First-principles data

formula & system & method & remark & quadrupole coupling C_Q of ⁶⁷Zn [MHz] & field-gradient asymmetry η \\
\hline
a-InGaZnO4 (cooling rate 270 K/ps) & Zn atom (bonded to 5 O; 2.54 Å from the defect) at an O vacancy holding two H (charge +2; as one H on metal and a hydroxyl; the missing O was bonded to 2 Ga and 1 Zn; nearest metals Ga at 1.8 Å, Zn at 1.9 Å, Ga at 2.4 Å, In at 2.8 Å and Zn at 3.6 Å) & r²SCAN & such values missed their lab check; a learned potential made the glass; includes a lasting rearrangement of the glass & -12.8 & 0.26 \\